Simulation summary

Q: What does r2SCAN+rVV10 give for Ac1 K1 Se4 Si1 (space group P2$_{1}$) (remark: or more)?
A: The hole effective mass in the heaviest direction is 50 m_0.

Q: What does r2SCAN+rVV10 give for KMn4As3 (space group P4/mmm) (remark: or more)?
A: The hole effective mass in the heaviest direction is 50 m_0.

Q: What does r²SCAN give for Lu3InO6 (space group Ia-3)?
A: The hole effective mass in the heaviest direction is 6.69 m_0, the energy separation between the highest and second-highest valence bands at the VBM k-point is 0.03 eV, the minimum energy separation to the next conduction band for states near the CBM is 2.36 eV, the closest approach in energy of the top valence band to the next lower band around the VBM is 0.00 eV, the energy separation between the CBM and the opposite-spin conduction band edge is 0.00 eV and the absolute VBM offset between spin channels is 0.00 eV.

Q: What does r²SCAN give for perovskite SmMnO$_{3}$?
A: The hole effective mass in the heaviest direction is 2.13 m_0, the energy separation between the highest and second-highest valence bands at the VBM k-point is 0.62 eV, the minimum energy separation to the next conduction band for states near the CBM is 0.33 eV, the closest approach in energy of the top valence band to the next lower band around the VBM is 0.17 eV, the energy separation between the CBM and the opposite-spin conduction band edge is 0.00 eV and the absolute VBM offset between spin channels is 0.00 eV.

Q: What does r2SCAN+rVV10 give for Ag2 Br6 Te1 (space group P-31m)?
A: The hole effective mass in the heaviest direction is 3.67 m_0, the energy separation between the highest and second-highest valence bands at the VBM k-point is 0.11 eV, the minimum energy separation to the next conduction band for states near the CBM is 0.03 eV, the closest approach in energy of the top valence band to the next lower band around the VBM is 0.00 eV and the average in-plane hole effective mass is 3.67 m_0.

Task: estimate the r2SCAN+rVV10 result for Br4 Cu1 I1 Mg2 (space group P2$_{1}$/m) (remark: or more).
Answer: hole effective mass in the heaviest direction 50 m_0

Q: What does r2SCAN+rVV10 give for Na1 Nb1 S2 (space group P-6m2)?
A: The hole effective mass in the heaviest direction is 0.87 m_0, the energy separation between the highest and second-highest valence bands at the VBM k-point is 2.73 eV, the minimum energy separation to the next conduction band for states near the CBM is 0.94 eV and the min[E$_{VB1}$(k) − E$_{VB2}$(k)] for the top two valence bands near the VBM is 2.62 eV.

Q: What does r2SCAN+rVV10 give for Ag1 In1 S2 (space group R-3m)?
A: The hole effective mass in the heaviest direction is 0.61 m_0, the energy separation between the highest and second-highest valence bands at the VBM k-point is 1.82 eV, the minimum energy separation to the next conduction band for states near the CBM is 3.00 eV, the closest approach in energy of the top valence band to the next lower band around the VBM is 0.07 eV, the heavier-carrier mean m* is 0.49 m_0 and the contrast between the preferred directions of electrons and holes is 2.3.

Q: What does r²SCAN give for pyrochlore Y2Ge2O7 (space group Fd-3m)?
A: The hole effective mass in the heaviest direction is 2.58 m_0, the energy separation between the highest and second-highest valence bands at the VBM k-point is 0.16 eV, the minimum energy separation to the next conduction band for states near the CBM is 1.41 eV, the closest approach in energy of the top valence band to the next lower band around the VBM is 0.00 eV, the energy separation between the CBM and the opposite-spin conduction band edge is 0.00 eV and the absolute VBM offset between spin channels is 0.00 eV.

Q: What does r2SCAN+rVV10 give for Br4 Hg1 Ni1 (space group R-3m)?
A: The hole effective mass in the heaviest direction is 11.97 m_0, the energy separation between the highest and second-highest valence bands at the VBM k-point is 0.00 eV, the minimum energy separation to the next conduction band for states near the CBM is 0.13 eV and the closest approach in energy of the top valence band to the next lower band around the VBM is 0.00 eV.

Q: What does r2SCAN+rVV10 give for Ac2 C1 Cl2 (space group R-3m) (remark: or more)?
A: The hole effective mass in the heaviest direction is 50 m_0.

Task: estimate the r2SCAN+rVV10 result for Cs2BiCuBr6 (space group Fm-3m).
Answer: hole effective mass in the heaviest direction 0.48 m_0, energy separation between the highest and second-highest valence bands at the VBM k-point 0.36 eV, minimum energy separation to the next conduction band for states near the CBM 2.14 eV, closest approach in energy of the top valence band to the next lower band around the VBM 0.27 eV, max(m$_{e}$*, m$_{h}$*) over all directions 0.48 m_0 and max(m*$_{DOS}$,e, m*$_{DOS}$,h) 1.35 m_0